According to non-SCC DFTB (tight binding), alpha-quartz silica (biaxially strained by -1% in the (0001) plane) has an energy difference ΔE with respect to the unstrained lattice of 0.598 meV atom⁻¹ and a mean biaxial stress (tension positive) of -0.785 GPa.